First-principles data

crystal  space group  method  remark  result
orthorhombic Cs3Hg2Rb3Te3Zn  Imm2, No. 44  DFT-LDA  doubtful  electron effective mass 0.33 m_e
Pt2LiB  P-3m1  vdW-DF-cx  -  density of states within about 0.2 eV of the Fermi level 0.277 states/eV per atom; mean Fermi velocity 5.651 10⁵ m/s